Relaxed structures from a DFT study of pyridine adsorbed on GaAs(100)-(2×2), ending in As dimers with one H each

They can include metastable forms and reference structures, such as a clean host or a free molecule. Learned potentials proposed many of the starting structures, and made any amorphous part.

A slab (As40C5Ga32H13N), relaxed in r2SCAN+rVV10 with the first 36 atoms held:
91
Lattice="11.2952 0 0 0 11.2952 0 0 0 35" pbc="T T F"
H 3.93 3.989 5
H 10.189 4.482 5
H 9.578 9.637 5
H 4.541 10.13 5
As 6.582 0.918 6.049
As 1.889 1.906 6.049
As 0.935 6.565 6.049
As 7.537 7.554 6.049
As 3.645 3.647 6.444
As 10.473 4.824 6.444
As 9.293 9.295 6.444
As 4.826 10.472 6.444
Ga 2.819 0.202 7.573
Ga 5.653 2.621 7.573
Ga 0.199 2.83 7.589
Ga 2.625 5.642 7.589
Ga 8.466 5.85 7.573
Ga 0.005 8.269 7.573
Ga 5.846 8.477 7.589
Ga 8.273 11.289 7.589
As 9.883 1.412 8.899
As 7.059 4.236 8.864
As 4.236 7.059 8.899
As 1.412 9.883 8.864
As 4.236 1.412 9.125
As 9.883 7.059 9.125
As 1.412 4.236 9.158
As 7.059 9.883 9.158
Ga 0 0 10.434
Ga 5.648 0 10.434
Ga 2.824 2.824 10.434
Ga 8.471 2.824 10.434
Ga 0 5.648 10.434
Ga 5.648 5.648 10.434
Ga 2.824 8.471 10.434
Ga 8.471 8.471 10.434
As 4.291 4.195 11.837
As 9.827 4.283 11.842
As 9.932 9.836 11.837
As 4.188 9.923 11.839
As 1.452 1.363 11.85
As 7.021 1.462 11.853
As 7.102 7.008 11.858
As 1.37 7.107 11.853
Ga 11.271 2.823 13.109
Ga 2.852 5.654 13.112
Ga 5.626 8.467 13.12
Ga 8.489 11.29 13.112
Ga 5.666 2.865 13.398
Ga 8.466 5.624 13.415
Ga 11.281 8.48 13.398
Ga 2.822 11.269 13.392
As 1.413 4.239 14.433
As 9.88 1.409 14.469
As 4.236 7.059 14.488
As 7.062 9.879 14.451
As 4.248 1.424 14.838
As 7.064 4.244 14.933
As 9.874 7.054 14.895
As 1.4 9.87 14.877
Ga 2.603 2.852 16.038
Ga 11.269 0.221 16.068
Ga 8.523 2.582 16.108
Ga 0.237 5.594 16.08
Ga 5.621 5.912 16.127
Ga 2.839 8.246 16.087
Ga 8.208 8.495 16.1
Ga 5.871 11.275 16.053
As 10.543 3.582 17.223
As 3.631 4.826 17.219
As 4.776 9.351 17.186
As 9.286 10.476 17.218
As 7.538 0.909 17.62
As 0.983 1.857 17.585
As 1.892 6.564 17.624
As 6.52 7.611 17.667
H 6.902 4.189 18.524
N 8.315 5.686 18.602
H 4.43 9.728 18.608
H 10.299 3.861 18.681
H 3.932 4.468 18.659
H 9.616 10.15 18.66
H 9.774 7.115 18.862
C 7.697 4.626 19.125
C 9.292 6.252 19.313
C 8.024 4.085 20.36
C 9.692 5.787 20.558
H 7.498 3.213 20.726
C 9.043 4.681 21.092
H 10.498 6.279 21.087
H 9.33 4.287 22.059

A slab (As40C5Ga32H13N), relaxed in r2SCAN+rVV10 with the first 36 atoms held:
91
Lattice="11.2952 0 0 0 11.2952 0 0 0 35" pbc="T T F"
H 3.93 3.989 5
H 10.189 4.482 5
H 9.578 9.637 5
H 4.541 10.13 5
As 6.582 0.918 6.049
As 1.889 1.906 6.049
As 0.935 6.565 6.049
As 7.537 7.554 6.049
As 3.645 3.647 6.444
As 10.473 4.824 6.444
As 9.293 9.295 6.444
As 4.826 10.472 6.444
Ga 2.819 0.202 7.573
Ga 5.653 2.621 7.573
Ga 0.199 2.83 7.589
Ga 2.625 5.642 7.589
Ga 8.466 5.85 7.573
Ga 0.005 8.269 7.573
Ga 5.846 8.477 7.589
Ga 8.273 11.289 7.589
As 9.883 1.412 8.899
As 7.059 4.236 8.864
As 4.236 7.059 8.899
As 1.412 9.883 8.864
As 4.236 1.412 9.125
As 9.883 7.059 9.125
As 1.412 4.236 9.158
As 7.059 9.883 9.158
Ga 0 0 10.434
Ga 5.648 0 10.434
Ga 2.824 2.824 10.434
Ga 8.471 2.824 10.434
Ga 0 5.648 10.434
Ga 5.648 5.648 10.434
Ga 2.824 8.471 10.434
Ga 8.471 8.471 10.434
As 4.284 4.196 11.839
As 9.834 4.282 11.837
As 9.939 9.835 11.842
As 4.181 9.924 11.837
As 1.451 1.361 11.853
As 7.02 1.46 11.85
As 7.101 7.011 11.853
As 1.369 7.11 11.857
Ga 8.496 0.001 13.109
Ga 11.276 2.826 13.112
Ga 2.844 5.651 13.121
Ga 5.617 8.463 13.112
Ga 5.65 2.849 13.392
Ga 8.486 5.637 13.398
Ga 0.003 8.493 13.415
Ga 2.806 11.253 13.398
As 7.056 9.879 14.431
As 9.887 1.412 14.471
As 1.411 4.234 14.451
As 4.231 7.061 14.489
As 4.224 1.399 14.837
As 7.073 4.247 14.876
As 9.891 7.062 14.896
As 1.407 9.873 14.932
Ga 5.866 11.265 16.036
Ga 11.246 0.237 16.109
Ga 8.497 2.6 16.068
Ga 2.602 2.841 16.057
Ga 0.263 5.615 16.098
Ga 5.63 5.871 16.085
Ga 2.842 8.205 16.131
Ga 8.232 8.527 16.078
As 10.483 3.633 17.221
As 3.697 4.768 17.185
As 4.833 9.293 17.215
As 9.222 10.535 17.221
As 7.486 0.965 17.585
As 0.937 1.905 17.623
As 6.572 7.557 17.62
As 1.946 6.5 17.668
H 9.799 6.861 18.479
H 4.047 4.392 18.608
N 0.001 8.27 18.599
H 10.154 3.961 18.662
H 4.533 9.655 18.654
H 9.463 10.25 18.678
H 1.432 9.72 18.901
C 10.226 7.648 19.096
C 0.557 9.239 19.33
C 9.662 7.966 20.323
C 0.068 9.628 20.569
H 8.78 7.44 20.666
C 10.246 8.977 21.075
H 0.549 10.431 21.114
H 9.832 9.257 22.037

A slab (As40C5Ga32H13N), relaxed in r2SCAN+rVV10 with the first 36 atoms held:
91
Lattice="11.2952 0 0 0 11.2952 0 0 0 35" pbc="T T F"
H 3.93 3.989 5
H 10.189 4.482 5
H 9.578 9.637 5
H 4.541 10.13 5
As 6.582 0.918 6.049
As 1.889 1.906 6.049
As 0.935 6.565 6.049
As 7.537 7.554 6.049
As 3.645 3.647 6.444
As 10.473 4.824 6.444
As 9.293 9.295 6.444
As 4.826 10.472 6.444
Ga 2.819 0.202 7.573
Ga 5.653 2.621 7.573
Ga 0.199 2.83 7.589
Ga 2.625 5.642 7.589
Ga 8.466 5.85 7.573
Ga 0.005 8.269 7.573
Ga 5.846 8.477 7.589
Ga 8.273 11.289 7.589
As 9.883 1.412 8.899
As 7.059 4.236 8.864
As 4.236 7.059 8.899
As 1.412 9.883 8.864
As 4.236 1.412 9.125
As 9.883 7.059 9.125
As 1.412 4.236 9.158
As 7.059 9.883 9.158
Ga 0 0 10.434
Ga 5.648 0 10.434
Ga 2.824 2.824 10.434
Ga 8.471 2.824 10.434
Ga 0 5.648 10.434
Ga 5.648 5.648 10.434
Ga 2.824 8.471 10.434
Ga 8.471 8.471 10.434
As 4.289 4.194 11.839
As 9.831 4.278 11.839
As 9.932 9.843 11.839
As 4.187 9.923 11.839
As 1.451 1.364 11.853
As 7.019 1.463 11.853
As 7.101 7.008 11.853
As 1.372 7.107 11.853
Ga 8.498 0.011 13.118
Ga 11.265 2.816 13.116
Ga 2.853 5.655 13.116
Ga 5.621 8.46 13.117
Ga 5.663 2.862 13.4
Ga 8.458 5.61 13.402
Ga 11.289 8.489 13.394
Ga 2.828 11.275 13.393
As 1.412 4.235 14.433
As 7.06 9.883 14.433
As 9.864 1.432 14.496
As 4.253 7.041 14.494
As 4.248 1.423 14.859
As 7.061 4.237 14.929
As 9.872 7.047 14.865
As 1.41 9.882 14.88
Ga 11.272 0.234 16.069
Ga 2.595 2.863 16.056
Ga 0.232 5.603 16.062
Ga 2.843 8.234 16.07
Ga 8.22 8.497 16.061
Ga 5.896 11.271 16.057
Ga 8.491 2.599 16.16
Ga 5.625 5.872 16.156
As 10.522 3.614 17.238
As 3.606 4.847 17.234
As 4.796 9.332 17.188
As 9.314 10.441 17.194
As 7.574 0.86 17.637
As 0.962 1.878 17.605
As 1.87 6.583 17.61
As 6.533 7.619 17.637
H 8.496 5.676 18.584
H 4.472 9.687 18.623
H 9.639 10.088 18.629
H 10.268 3.942 18.69
N 7.048 4.213 18.651
H 3.874 4.515 18.683
H 5.616 2.762 18.939
C 7.885 5.065 19.245
C 6.289 3.452 19.441
C 8.005 5.193 20.622
C 6.328 3.506 20.828
H 8.704 5.904 21.043
H 5.686 2.862 21.415
C 7.208 4.396 21.43
H 7.271 4.466 22.509
